DFT results

formula  system  method  remark  result
reaction Al(EtCp)Cl2* → AlCl2* + (EtCp)* on Al/Co-terminated CoAl(110)  -  rev-vdW-DF2  the program warned about an electronic state  Al-C distance in the transition state (breaking bond) 3.37 Å; magnitude of the transition state's imaginary frequency (rigid slab) 35 cm-1; net Bader charge on the adsorbate in the transition state -0.55 e; zero-point correction to the forward barrier -0.02 eV
reaction Al(C2H5)3* → Al(C2H5)2* + C2H5* on Al/Ni-terminated NiAl(110) precovered with 6.4 Cl per nm²  slab area 0.94 × 10⁻¹⁴ cm² per cell  rev-vdW-DF2  the layer rearranges into a higher form than its reference, and a lower one may exist; the search may have missed a lower arrangement of the layer  Al-C distance in the transition state (breaking bond) 2.54 Å; magnitude of the transition state's imaginary frequency (rigid slab) 13 cm-1; net Bader charge on the adsorbate in the transition state -0.02 e; zero-point correction to the forward barrier 0.03 eV
bond scission of adsorbed AlH(CH3)2Cl that gives AlH(CH3)Cl* and CH3* on the Al-terminated (110) surface of Al3Ta  -  rev-vdW-DF2  -  Al-C distance in the transition state (breaking bond) 2.51 Å; magnitude of the transition state's imaginary frequency (rigid slab) 51 cm-1; net Bader charge on the adsorbate in the transition state -1.37 e; zero-point correction to the forward barrier -0.02 eV
the reaction Al(N(CH3)2)(Cp)* → Al(N(CH3)2)* + (Cp)* on Al/Ir-terminated IrAl(110)  -  rev-vdW-DF2  -  Al-C distance in the transition state (breaking bond) 2.85 Å; magnitude of the transition state's imaginary frequency (rigid slab) 166 cm-1; net Bader charge on the adsorbate in the transition state 0.68 e; zero-point correction to the forward barrier -0.02 eV
AlH(CH3)Cl* → AlHCl* + CH3* on Al-terminated θ-CuAl2(001)  -  rev-vdW-DF2  -  Al-C distance in the transition state (breaking bond) 2.71 Å; magnitude of the transition state's imaginary frequency (rigid slab) 83 cm-1; net Bader charge on the adsorbate in the transition state -0.72 e; zero-point correction to the forward barrier -0.01 eV
the reaction Al(CH2CHCH2)I* → AlI* + CH2CHCH2* on Al/Rh-terminated RhAl(110)  -  rev-vdW-DF2  -  Al-C distance in the transition state (breaking bond) 2.86 Å; magnitude of the transition state's imaginary frequency (rigid slab) 90 cm-1; net Bader charge on the adsorbate in the transition state 0.24 e; zero-point correction to the forward barrier -0.03 eV
AlH(CH3)2Br* + TiBr3* → Ti(CH3)Br3* + AlH(CH3)Br* step on the (110) surface of Al3Ti with Al termination  -  rev-vdW-DF2  the program warned about an electronic state  Al-C distance in the transition state (breaking bond) 2.59 Å; C-Ti distance in the transition state (forming bond) 3.31 Å; magnitude of the transition state's imaginary frequency (rigid slab) 59 cm-1; net Bader charge on the adsorbate in the transition state -2.41 e; zero-point correction to the forward barrier 0.00 eV
the reaction AlH(CH3)Cl* → AlHCl* + CH3* on Al-terminated γ-TiAl(110)  -  rev-vdW-DF2  -  Al-C distance in the transition state (breaking bond) 2.49 Å; magnitude of the transition state's imaginary frequency (rigid slab) 38 cm-1; net Bader charge on the adsorbate in the transition state -1.21 e; zero-point correction to the forward barrier -0.03 eV